DFT results

Crystal; Symmetry; System; Functional; Remark; Result
monoclinic HfO2; P21/c; Ti on Hf's site, charge -2, spin 1, about C1 symmetry, nucleus: O with 3 Hf at 2.10 to 2.18 Å and 1 Ti at 2.25 Å, 2.25 Å from the atom with the most spin; r2SCAN on HSE06 geometries; the sign means little, as η is near 1; ¹⁷O quadrupole coupling constant -0.55 MHz
tetragonal molybdenum disilicide; I4/mmm; suspended 0.95 nm diameter [110]-oriented nanowire, 24 atoms per unit cell, composition Mo8Si16, T = 300 K, transport along the wire axis; RPBE on rescaled r2SCAN geometries; "not checked against measurements; partly reconstructed from the ideal cut; functionals differ widely on its moments; the k-mesh may miscount a channel"; "ballistic conductance for a Fermi level shift of -0.2 eV 2.66 G₀; ballistic conductance for a Fermi level shift of -0.1 eV 2.87 G₀; ballistic conductance for a Fermi level shift of +0.1 eV 4.22 G₀; ballistic conductance for a Fermi level shift of +0.2 eV 3.34 G₀"
amorphous SiO2 with 4.1 OH per nm²; -; "reaction O-H* + Ru(tmm)(CO)3 → O-Ru(CO)3(tmm·H)* (Ru(tmm)(CO)3 = tricarbonyl(trimethylenemethane)ruthenium) at a full inhibitor layer of butylphosphonic acid (bound by BuPO3H2 + OH* → PC4H10O3* + H2O; 3.4 per nm²), less one molecule per cell,, 1.45 nm² cell"; HSE06-D3(BJ)//r2SCAN+rVV10; "not checked against measurements; one patch of a glass that a learned potential made; the slab has a lower form"; "transition-state energy relative to the separated reactants 1.12 eV; reaction barrier from the adsorbed state 1.83 eV; inhibitor-induced shift in transition-state energy (inhibited minus uninhibited surface, each at its best site) 1.00 eV; adsorbed-product state energy with respect to the isolated reactants 0.17 eV"
cubic germanium; Fd-3m; stretched along [111] with all other stress components relaxed to a constant 4 GPa hydrostatic pressure, stress and strain in excess of their hydrostatic values; r2SCAN; -; minimum eigenvalue of the acoustic tensor at 17.5% tensile strain 13.2 GPa
alpha-Al2O3; R-3c; Ge on Al's site, charge -3, Ge relaxed off the site; HSE06; -; "Ge self-force constant along the softest principal axis 16.7 eV/Å²; Ge self-force constant in the principal direction of intermediate stiffness 16.7 eV/Å²; on-site force constant of Ge along the stiffest direction 19.9 eV/Å²"
reaction CO* → C* + O* on Sc/Si-terminated ScSi(010) (axes c < a < b); -; -; r2SCAN+rVV10//rev-vdW-DF2; "not checked against measurements; the program warned about an electronic state"; reaction energy at infinite separation of the adsorbed species -0.43 eV
the gas-phase dissociative electron attachment e⁻ + Si(SiH3)Cl3 → Si(SiH3)Cl2 + Cl⁻; -; -; PBE0-D3(BJ)//ωB97X-D3(BJ); not checked against measurements; thermochemical reaction threshold ΔE(0 K) 0.97 eV
amorphous In-Zn oxide (In:Zn = 1:2); -; "In atom (neighbours O at 2.07, 2.13, 2.14, 2.16 and 2.31 Å; nearest metal Zn at 3.04 Å; 4.37 Å from the defect) at an O vacancy (charge +1; the missing O was bonded to 3 Zn; nearest metals Zn at 1.7 Å, Zn at 1.8 Å, Zn at 2.1 Å, Zn at 2.9 Å and Zn at 3.2 Å)"; HSE06 on r2SCAN geometries; "a learned potential made the glass; it may ionize in a larger cell; this form is never the stable one in HSE06"; "s contribution to the local spin moment in the PAW sphere 0.003 electrons; p-orbital spin population in the atom's PAW sphere 0.001 electrons; nd↑ − nd↓ in the atom's PAW sphere 0.000 electrons"